When monoclinic GeO$_{8}$SiSn$_{2}$ (space group Pm) is calculated with rigid-ion Morse (force field), the min. optical phonon freq. at Γ (imag. as negative) is -215.5 cm^-1. When tetragonal Ge$_{5}$Sn (space group I$\bar{4}$m2) is calculated with DFT-PBEsol, the mean atomic volume is 25 Å3/atom.